Formula & Symmetry & System & Method & Result \\
\hline
AgCuAl$_{2}$Se$_{2}$Te$_{2}$ & C2, No. 5 & - & hybrid DFT (HSE06) & mean distance from Al to its 4 nearest neighbours 2.516 Å \\
La2Au2AlInGa4 & Pmm2 & 2 + 2 superlattice & DFT (r2SCAN) & mean distance from Al to its 4 nearest neighbours 2.620 Å \\
AlGaTeSSe & Pc, No. 7 & (2,2) superlattice & hybrid DFT (HSE06) & mean distance from Al to its 4 nearest neighbours 2.443 Å; mean distance from Ga to its 4 nearest neighbours 2.462 Å \\